{"formula": "monoclinic O2Zr", "sg": "P21/c", "case": "defect pair of a Ta-on-Zr substitution and a Sr-on-Zr substitution, charge 0, spin 1/2, about C1 symmetry, nucleus: Zr with 7 O at 2.03 to 2.47 Å, 2.04 Å from the atom with the most spin", "xc": "PBEsol on HSE06 geometries", "remark": "this charge is never the stable one", "quadrupole coupling eQVzz/h of ⁹¹Zr [MHz]": 29.4, "net spin on the atom (in its Voronoi cell) [electrons]": -0.012}